## monoclinic tin(IV) sulfate [P2$_1$/c, No. 14]
r²SCAN results
bulk modulus K: 53 GPa

## Cs2NiCrS4 [Fddd]
HSE results
maximum magnitude of the atomic-sphere moment μ(Cr): 1.50 μ_B
maximum magnitude of the atomic-sphere moment μ(Ni): 1.17 μ_B

## rhombohedral V$_3$Cr$_3$Sn$_2$ [R32, No. 155]
r²SCAN results
N(E$_F$) including spin-orbit coupling: 0.35 per eV per atom

## monoclinic Ba$_4$PNI$_2$ [P2/m, No. 10]
r2SCAN+rVV10 shifted to the HSE06 gap results
refractive index n in the crystallographic c direction at λ = 589 nm: 2.58
n$_b$(589 nm): 2.64
refractive index at 589 nm normal to the bc plane: 2.64